DFT results

## OH-terminated amorphous SiO2 (4.1 OH nm⁻²), etch step (*O)3SiF + COF2(g) → (*O)2SiF2 + *OCOF (COF2 breaking the Si-O back bond), Si site with initial bond lengths Si-F 1.58 Å and Si-O 1.60, 1.61, 1.63 Å, breaking the 1.63 Å bond, 1.45 nm² cell
r2SCAN+rVV10 results
remark: one patch of a glass that a learned potential made; one site of one small amorphous model; the reference surface relaxed to a lower form; the surface is metastable, as it has a lower form; charges from the smooth valence density
Bader charge of the reacting O atom at the transition state: -1.41 e
Bader charge of the reacting Si atom at the transition state: 3.28 e
Bader charge of the reacting C atom at the transition state: 2.24 e
Bader charge of the reacting F atom at the transition state: -0.67 e

## chlorinated α-Al2O3(0001) surface with 5.1 terminal Cl/nm² and 5.1 bridging OH/nm², etch step *AlCl + *OH + HF(g) + HF(g) → *AlCl-F + HF(g) + H2O(g) (HF turning OH into H2O, with a second HF as the proton's relay), A_cell = 1.37 nm²
r2SCAN+rVV10 results
remark: charges from the smooth valence density
Bader charge of the reacting O atom at the transition state: -1.48 e